Computed values

crystal  space group  functional  result
Pd7SnSb2As2  I4/mmm  DFT (r2SCAN)  imaginary part of the dielectric constant due to interband transitions at 3 eV 9.1; imaginary part of the dielectric constant due to interband transitions at 5 eV 5.0
Sr<sub>2</sub>Ge<sub>2</sub>Sb  P4/mbm, #127  r2SCAN+rVV10  imaginary part of the dielectric constant due to interband transitions at 3 eV 8.0; imaginary part of the dielectric constant due to interband transitions at 5 eV 5.1
Pt2AlSi  P4mm  DFT (r2SCAN)  imaginary part of the dielectric constant due to interband transitions at 3 eV 18; imaginary part of the dielectric constant due to interband transitions at 5 eV 9.7
ScVC2  P63/mmc  DFT (r2SCAN)  imaginary part of the dielectric constant due to interband transitions at 3 eV 9.1; imaginary part of the dielectric constant due to interband transitions at 5 eV 8.1
Mg<sub>13</sub>Ir  C2/m, #12  DFT (r2SCAN)  imaginary part of the dielectric constant due to interband transitions at 3 eV 7.0; imaginary part of the dielectric constant due to interband transitions at 5 eV 1.7
Ti<sub>3</sub>MnIr<sub>2</sub>  P4/mmm, #123  DFT (r2SCAN)  imaginary part of the dielectric constant due to interband transitions at 0.5 eV 41; imaginary part of the dielectric constant due to interband transitions at 0.75 eV 24; imaginary part of the dielectric constant due to interband transitions at 1 eV 19; imaginary part of the dielectric constant due to interband transitions at 1.25 eV 23; imaginary part of the dielectric constant due to interband transitions at 1.5 eV 28; imaginary part of the dielectric constant due to interband transitions at 2 eV 33
Sc4ZrGa5  P4/mmm  DFT (r2SCAN)  imaginary part of the dielectric constant due to interband transitions at 3 eV 17; imaginary part of the dielectric constant due to interband transitions at 5 eV 12
La4AuGeO  Cmcm  DFT (r2SCAN)  imaginary part of the dielectric constant due to interband transitions at 0.5 eV 49; imaginary part of the dielectric constant due to interband transitions at 0.75 eV 37; imaginary part of the dielectric constant due to interband transitions at 1 eV 25; imaginary part of the dielectric constant due to interband transitions at 1.25 eV 25; imaginary part of the dielectric constant due to interband transitions at 1.5 eV 23; imaginary part of the dielectric constant due to interband transitions at 2 eV 12